DFT results

According to GGA-PBE, the (100) face of orthorhombic Al2Ga3As5 (space group Imm2) (6.1 Å film) has a surface energy γ of 0.67 J/m2.
At the GGA-PBEsol level, the (100) face of tetragonal Ge2Si5C (space group I-4) (10.5 Å film) (remark: doubtful: it includes the strain energy of another functional's geometry) shows a surface energy γ of 1.46 J/m2.
At the r²SCAN level, the (10-10) face of stage-1 LiC6 (14.9 Å film) (remark: doubtful: it includes the strain energy of another functional's geometry) shows a surface energy γ of 4.01 J/m2.
At the PET-MAD-S 1.6 (machine-learned potential) level, the (100) face of orthorhombic MoTi3N2 (space group Imm2) (8.3 Å film) shows a surface energy γ of 2.22 J/m2.
At the GGA-PBEsol level, the (11-20) face of rhombohedral AlBN2 (space group R3m) (5.7 Å film) shows a surface energy γ of 0.92 J/m2.
Experiment gives Pt (Fm-3m) a mean surface energy of 2.28 J/m² (solid at melting point). According to PET-OMAD-S (machine-learned potential), the (111) face of platinum (Pt) (4.6 Å film) has a surface energy γ of 1.68 J/m2.
Experiment gives Ag (Fm-3m) a mean surface energy of 1.12 J/m² (at the melting point). According to PW91, the (0001) surface of 4H-Ag (space group P63/mmc) (11.7 Å film) has a surface energy γ of 0.91 J/m2.
According to EAM (force field), the (001) face of orthorhombic NiCoFe2 (space group Cmcm) (6.1 Å film) has a surface energy γ of 1.67 J/m2.
At the r²SCAN level, the (001) face of C49 hafnium disilicide (space group Cmcm) (9.1 Å film) (remark: doubtful: it includes the strain energy of another functional's geometry) shows a surface energy γ of 1.58 J/m2.
At the PBE+D3 level, the (11-20) face of trigonal magnesium germanium nitride (MgGeN2) (space group P3m1) (6.4 Å film) (remark: doubtful: it includes the strain energy of another functional's geometry) shows a surface energy γ of 1.42 J/m2.
According to r2SCAN+SOC, the (100) face of tetragonal BiZnCaF (space group P4/nmm) (8.4 Å film) (remark: doubtful: it includes the strain energy of another functional's geometry) has a surface energy γ of 0.44 J/m2.
At the PET-MAD-S 1.6 (machine-learned potential) level, the (010) face of monoclinic Sn2Ge3S2Te3 (space group Cm) (4.1 Å film) shows a surface energy γ of 0.19 J/m2.
At the r²SCAN level, the (100) face of orthorhombic ZnMgSr4N4 (space group Cmmm) (10.8 Å film) shows a surface energy γ of 0.54 J/m2.
According to GGA-PBEsol, the (10-10) face of hexagonal Al5Mo (space group P6322) (8.5 Å film) has a surface energy γ of 2.13 J/m2.
According to LAK, the (11-20) face of rhombohedral Cd4MgSe3Te2 (space group R3m) (6.6 Å film) (remark: doubtful: it includes the strain energy of another functional's geometry) has a surface energy γ of 0.36 J/m2.
According to PET-OMAD-S (machine-learned potential), the (11-20) face of rhombohedral silver indium telluride (AgInTe2) (space group R3m) (4.6 Å film) has a surface energy γ of 0.20 J/m2.
At the MACE-MPA-0 (machine-learned potential) level, the (111) face of L12 FeNi3 (space group Pm-3m) (6.1 Å film) shows a surface energy γ of 2.15 J/m2.
According to PW91, the (110) surface of SnSiO4 (space group C2221) (10.2 Å film) (remark: doubtful: it includes the strain energy of another functional's geometry) has a surface energy γ of 0.47 J/m2.
According to optB86b-vdW, the (100) surface of TiAg (space group P4/nmm) (4.3 Å film) (remark: doubtful: it includes the strain energy of another functional's geometry) has a surface energy γ of 1.91 J/m2.
At the PET-MAD-S 1.6 (machine-learned potential) level, the (11-20) face of rhombohedral NbInSi2 (space group R3m) (5.2 Å film) shows a surface energy γ of 1.01 J/m2.
At the MACE-MPA-0 (machine-learned potential) level, the (0001) face of hexagonal TlMo3Te3 (space group P63/m) (4.6 Å film) shows a surface energy γ of 0.60 J/m2.
According to SevenNet-l3i5 (machine-learned potential), the (110) surface of HgZnO2 (space group Cmmm) (12.2 Å film) has a surface energy γ of 0.21 J/m2.
In the lab, SiO2 (amorphous) shows a mean surface energy of 0.259 J/m² (296 K, surface enthalpy, dried precipitated silica gel, heat of solution calorimetry). At the GGA-PBEsol level, the (100) surface of stishovite (SiO2) (space group P42/mnm) (8.5 Å film) shows a surface energy γ of 1.58 J/m2.
According to GGA-PBE, the (010) face of orthorhombic tantalum(V) oxide (Ta2O5) (space group Pmmn) (6.5 Å film) has a surface energy γ of 0.71 J/m2.
According to GGA-PBE, the (11-20) face of hexagonal Ti2OS2 (space group P-6m2) (10.0 Å film) (remark: doubtful: it includes the strain energy of another functional's geometry) has a surface energy γ of 0.75 J/m2.
According to optB88-vdW, the (001) face of monoclinic platinum diarsenide (PtAs2) (space group C2/m) (5.5 Å film) (remark: doubtful: it includes the strain energy of another functional's geometry) has a surface energy γ of 0.52 J/m2.
According to PET-MAD-S 1.6 (machine-learned potential), the (11-20) face of rhombohedral HfSiC2 (space group R3m) (8.2 Å film) has a surface energy γ of 1.62 J/m2.
According to GGA-PBE, the (010) face of orthorhombic platinum digermanide (PtGe2) (space group Pnnm) (9.3 Å film) has a surface energy γ of 1.12 J/m2.
At the AM05 level, the (001) surface of SnGeO4 (space group P-421m) (18.3 Å film) (remark: doubtful: it includes the strain energy of another functional's geometry) shows a surface energy γ of 2.16 J/m2.
At the GGA-PBE level, the (001) face of nisbite (nickel diantimonide) (7.8 Å film) shows a surface energy γ of 0.83 J/m2.
According to RPBE, the (100) face of orthorhombic Al2Cd (space group Immm) (7.2 Å film) has a surface energy γ of 0.66 J/m2.
According to MACE-MPA-0 (machine-learned potential), the (10-10) face of trigonal Ti3CN2 (space group P-3m1) (5.2 Å film) has a surface energy γ of 3.20 J/m2.